First-principles data

| Crystal | Symmetry | System | Functional | Remark | Result |
|---|---|---|---|---|---|
| Pr2O2Se | P-3m1 | (0001) surface, ending in O over Pr, from the bulk band edges | HSE06 | 4f levels left out | ionisation energy 5.00 eV |
| trigonal GeSb4Se7 | P-3m1 | Sb vacancy defect (Vac_Sb), site 2d at 1/3 2/3 0.15, in the growth that favours it most | r2SCAN+rVV10 with HSE06 band edges | - | defect formation energy of the 0 charge state for E_F at the valence band edge 0.03 eV; defect formation energy of the -1 charge state for E_F at the valence band edge 0.03 eV; defect formation energy of the -2 charge state for E_F at the valence band edge 0.03 eV; defect formation energy of the -3 charge state for E_F at the valence band edge 0.04 eV |